Zr4N5 (I4/m) ((001) plane strained biaxially by +1.6%) was studied in r²SCAN, where its density of states within about 0.2 eV of the Fermi energy equals 0.219 states/eV per atom, its E_strained − E_unstrained equals 5.063 meV/atom and its direction-averaged in-plane stress σip (positive for tension) equals 3.597 GPa. Within LDA, CdFe4Ta (F-43m) is found to have a net spin moment of 0.86 μB per atom. Br (Pbcm) was studied in LDA, where its mh* (harmonic average over directions) equals 1.917 m_0. Within HSE06, Cu3Ag2Co2 (I4mm) is found to have a calculated E_gap of 0.00 eV. Within PBEsol, In2NiAg (P3m1) (pressure: 12 GPa) (remark: doubtful: the k-mesh, or the interpolation on it, may be too coarse) is found to have a density of states within about 0.2 eV of the Fermi energy of 0.454 states/eV per atom and a Fermi velocity averaged over the Fermi surface of 6.101 10⁵ m/s. AgCoO2 (R-3m) was studied in r²SCAN, where its volume equals 10.4 Å³/atom. Within HSE06, VCrO4 (C2/m) is found to have a net spin moment of 0.50 μB per atom. Within r²SCAN, ScGe2SbTe5 (P3m1) (pressure: 1 GPa) is found to have a calculated minimum direct band gap of 0.333 eV.